PBEsol predicts that zircon-type ScPO4 (I41/amd) (+1.5% uniaxial strain along [110], other dimensions held) has a total (electronic + ionic) dielectric constant of 12.

PBE+D3(BJ) gives AlAsGaSb (R3m) an elastic stiffness coefficient c13 of 27.97 GPa, an elastic stiffness coefficient c33 of 122.2 GPa and an elastic stiffness coefficient c44 of 31.00 GPa.

PBE predicts that LiBiZr2O6 (P4/mmm) (remark: doubtful) has a direction-averaged hole mass mh (harmonic mean) of 1.662 m_0.

PBEsol predicts that As2Ga3P (P3m1) has a lowest optical-branch frequency at the BZ center (negative for an imaginary mode) of 55.61 1/cm.

LDA predicts that CFTS (Fmm2) has a net magnetic moment μ of 0.0 Bohr magnetons per atom.

PET-MAD-S 1.6 (machine-learned potential) gives ZrTiO4 (Pmn21) (+2% biaxial strain in the (001) plane) an E(ε) − E(0) of 4.347 meV/atom and an average in-plane stress (σxx + σyy)/2 (tensile > 0) of 1.834 GPa.

PBE+D3(BJ) predicts that NbSbCl (P3m1) has a density of states N(E) averaged over approximately EF ± 0.2 eV of 0.531 states/eV per atom and an average Fermi velocity of 4.227 10⁵ m/s.

CHGNet 0.3.0 (machine-learned potential) predicts that FeAl (Pm-3m) (+2% biaxial strain in the (001) plane) has an E(ε) − E(0) of 3.977 meV/atom and an average in-plane stress (σxx + σyy)/2 (tensile > 0) of 2.611 GPa.

PET-OMat-S (machine-learned potential) gives hcp cobalt (P63/mmc) (+2.4% biaxial strain in the (0001) plane) (remark: without LO-TO splitting) an ω_max(Γ) of 266 1/cm.

PET-OMat-S (machine-learned potential) gives CoNi5O6 (P-3m1) (-1.2% biaxial strain in the (0001) plane) an E(ε) − E(0) of 2.541 meV/atom and an average in-plane stress (σxx + σyy)/2 (tensile > 0) of -3.596 GPa.

SevenNet-l3i5+D3(BJ) (machine-learned potential) gives Al3NP2 (P3m1) (-3% biaxial strain in the (0001) plane) an E(ε) − E(0) of 14.53 meV/atom and an average in-plane stress (σxx + σyy)/2 (tensile > 0) of -4.811 GPa.

PBE gives MoN2Zr (R-3m) (+4.5% shear strain between [0001] and [11-20]) a density of states N(E) averaged over approximately EF ± 0.2 eV of 0.553 states/eV per atom, an E(ε) − E(0) of 13.37 meV/atom and a τ_shear of 8.496 GPa.

LDA predicts that MoSe3TeW (P3m1) (-2.25% uniaxial strain along [1-100], other dimensions held) has a calculated direct gap Eg,dir of 1.183 eV.

HSE06@PBE gives Ag2NbO6Ta (R3) (+1.5% biaxial strain in the (0001) plane) a calculated band gap of 3.8 eV.

Stillinger-Weber (force field) predicts that CdSeTe5Zn5 (P3m1) has an elastic stiffness coefficient c44 of 21.04 GPa.

PBE+D3(BJ) predicts that SSe4Zn5 (R3m) (-0.5% biaxial strain in the (0001) plane) has a me* of 0.12 m_0.